DFT results

YRhGe2 (space group R-3m, #166) was studied in r2SCAN meta-GGA, where its ωp equals 4.62 eV, its Fermi-surface rms average of vF equals 6.04 ×10⁵ m/s, its ρλ equals 14.6 ×10⁻¹⁶ Ω m², its ωp,min equals 4.07 eV, its max. plasma freq. equals 4.87 eV and its ρλ along the most favorable axis equals 13.3 ×10⁻¹⁶ Ω m².
Within r²SCAN+rVV10, K4CrS4 (space group P4_2/nmc, #137) is found to have a spontaneous magnetization of 0.092 T.